Formula; Space group; Case; Method; Volume [Å³/atom]
monoclinic VPtGe; P21/m; +3% biaxial strain in the (100) plane; hybrid DFT (HSE06); 14.7
tetragonal ZrMoN; P4/nmm; -0.5% uniaxial strain along [110]; PET-OMat-S (machine-learned potential); 13.5